Ti2CO in P-3m1 / SevenNet-0 (machine-learned potential) / ΔH_f: -1.69 eV/atom
NbTiMo₂Si₄ in #6 / PBEsol / ΔH_f: -0.54 eV/atom
HfPdAgCd in #216 / vdW-DF-cx / ΔH_f: -0.32 eV/atom
Pb₂AsI in #160 / PBEsol / ΔH_f: -0.32 eV/atom
InAg₂Bi in #59 / BEEF-vdW (remark: doubtful: it relaxed to a cell whose proportions differ from the given one's by over 8%) / ΔH_f: 0.07 eV/atom
BaSrCaS₃ in #12 / mBEEF / ΔH_f: -2.38 eV/atom
PdBi₂ in #64 / PET-MAD-S 1.6 (machine-learned potential) / ΔH_f: -0.13 eV/atom
L21 MgSnNi₂ / SCAN / ΔH_f: -0.29 eV/atom